Task: estimate the r2SCAN meta-GGA result for the (10-17) surface of Nd4HfTi3O14 [R-3m] (another cut).
Answer: surface energy 1.21 J m⁻²

Task: estimate the r²SCAN+rVV10 result for the (001) face of tetragonal Zn2CsAs2 [I4/mmm] (same orientation, cut at a different position).
Answer: surface energy 0.80 J m⁻²